Nb₅Ge (Cmmm), (010) slab, 20.3 Å thick by DFT (r2SCAN) => E_surf 2.67 J/m^2
Hg₂Zn₃S₄Se (I4̄m2), (100) slab, 7.9 Å thick by DFT (PBEsol) => E_surf 0.36 J/m^2
Ti₄CrGe₃ (I4/mcm), (101) slab, 8.8 Å thick by hybrid DFT (HSE06) (remark: doubtful: it includes the strain energy of another functional's geometry) => E_surf 2.06 J/m^2
Sc₆ZnAl₅ (Cmmm), (010) slab, 14.2 Å thick by DFT (r2SCAN) => E_surf 1.38 J/m^2
Nb₂Ru₆B (Fm3̄m), (111) slab, 9.1 Å thick by BEEF-vdW (remark: doubtful: it includes the strain energy of another functional's geometry) => E_surf 2.73 J/m^2
FePTe (P2₁/c), (001) slab, 13.7 Å thick by r²SCAN+rVV10 => E_surf 1.39 J/m^2
Cs2TcBr6 (Fm-3m), (110) surface, 3.7 Å film by MACE-MPA-0 (machine-learned potential) => E_surf 0.11 J/m^2
BiF₂Cl (Cmcm), (001) slab, 14.3 Å thick by DFT (r2SCAN) => E_surf 0.34 J/m^2
SrLa4Se5 (I4/mmm), (110) surface, 9.1 Å film by HSEsol (remark: doubtful: it includes the strain energy of another functional's geometry) => E_surf 0.55 J/m^2
In₂GeS (I4̄2d), (110) slab, 6.3 Å thick by sX-LDA (remark: doubtful: it includes the strain energy of another functional's geometry) => E_surf 0.59 J/m^2
ScTi3In3 (P63/m), (0001) surface, 11.7 Å film by DFT (r2SCAN) => E_surf 1.26 J/m^2
K₂NiO₂ (I4/mmm), (110) slab, 8.3 Å thick by PET-OMat-S (machine-learned potential) => E_surf 0.20 J/m^2
Sr2MgSb2 (Cmc21), (100) surface, 7.1 Å film by SevenNet-0 (machine-learned potential) => E_surf 0.56 J/m^2
ZrTiSi₄ (Pmma), (110) slab, 7.6 Å thick by DFT-LDA (remark: doubtful: it includes the strain energy of another functional's geometry) => E_surf 1.96 J/m^2
KErTe₂ (R3̄m), (112̄0) slab, 4.4 Å thick by BEEF-vdW (remark: doubtful: it includes the strain energy of another functional's geometry) => E_surf 0.35 J/m^2
Mg2Sc6O (Fm-3m), (111) surface, 15.6 Å film by DFT (PBEsol) => E_surf 1.27 J/m^2
Cd₂ZnTe₃ (C2), (100) slab, 6.7 Å thick by hybrid DFT (HSE06) => E_surf 0.26 J/m^2
Mg₂Cd₃Se₂Te₃ (Imm2), (100) slab, 6.7 Å thick by DFT (r2SCAN) (remark: doubtful: the cells may differ in a second way, such as a distortion that only some of them made, so their differences needn't come from the stated change) => E_surf 0.36 J/m^2
AuAgSb (F4̄3m), (110) slab, 18.2 Å thick by optB88-vdW (remark: doubtful: it includes the strain energy of another functional's geometry) => E_surf 0.68 J/m^2
Co₄ZnGa₃ (P4/mmm), (110) slab, 6.0 Å thick by DFT (PBEsol) => E_surf 1.96 J/m^2
Na5Cl4Br (C2/m), (110) surface, 7.6 Å film by DFT (r2SCAN) => E_surf 0.44 J/m^2
Bi₂InO₄F (C2/m), (010) slab, 8.5 Å thick by r²SCAN+D3(BJ) => E_surf 1.19 J/m^2
Fe₃As (P6₃/mmc), (0001) slab, 8.4 Å thick by DFT (PBEsol) => E_surf 1.41 J/m^2
Sr₂Pt₂In (C2/c), (010) slab, 5.9 Å thick by DFT (r2SCAN) => E_surf 0.97 J/m^2